When InSiTe3 in P-31m is calculated with r2SCAN, the formation energy is -0.3 eV/atom. We ran r2SCAN on La3Si4 in Immm and found that its formation energy is -0.8 eV/atom. We ran r2SCAN+U on FeAlTiO5 in Cm and found that its formation energy is -2.8 eV/atom. We ran r2SCAN+rVV10 on K2AgTaS4 in Fddd and found that its formation energy is -1.2 eV/atom. When CuMgInTe3 in P-4 is calculated with r2SCAN, the formation energy is -0.6 eV/atom. We ran HSE06 on BaYFe2O5 in Pmma and found that its formation energy is -2.5 eV/atom. When Bi2TiO5 in P21 (NM calculation) is calculated with r2SCAN, the formation energy is -2.0 eV/atom. We ran r2SCAN+rVV10 on MgGa2Al in Pnma and found that its formation energy is -0.1 eV/atom. When ZrCoSn in P-62m is calculated with r2SCAN, the formation energy is -0.4 eV/atom. We ran r2SCAN on MAX-phase Ti2GeC and found that its formation energy is -0.9 eV/atom. When Ca16IrSi7O32 in Cm is calculated with r2SCAN, the formation energy is -3.1 eV/atom. When Cu2Al2Se3S in C2 is calculated with HSE06, the formation energy is -0.9 eV/atom. We ran r2SCAN on RbLiCeO3 in Cmcm and found that its formation energy is -2.7 eV/atom. We ran r2SCAN+rVV10 on CuZnZrTe3 in C2/m and found that its formation energy is -0.5 eV/atom. We ran r2SCAN on Mg5NbRh6 in Cmmm and found that its formation energy is -0.6 eV/atom. We ran r2SCAN+rVV10 on UVC2 in Pnma and found that its formation energy is -0.5 eV/atom. When SrNi4As2 in R-3m is calculated with r2SCAN+rVV10, the formation energy is -0.5 eV/atom. We ran r2SCAN on ThZrRe4 in P-3m1 (NM calculation) and found that its formation energy is -0.2 eV/atom. We ran r2SCAN+rVV10 on AgPtPS2 in Cmc21 and found that its formation energy is -0.4 eV/atom. As measured, Na2Cr2O7 (P-1) has a formation enthalpy of -1978.6 kJ/mol (298 K). We ran r2SCAN on Na2Cr2O7 in P-1 and found that its formation energy is -2.0 eV/atom. When K2NiF4-type Rb2MgF4 is calculated with r2SCAN+rVV10, the formation energy is -3.4 eV/atom. We ran r2SCAN+rVV10 on Sr9In4H in I4/m and found that its formation energy is -0.4 eV/atom. When IrWSb4C6O6F26 in P1 is calculated with r2SCAN+rVV10, the formation energy is -1.9 eV/atom. We ran HSE06+D3 on InGeS3 in P-31m and found that its formation energy is -0.5 eV/atom.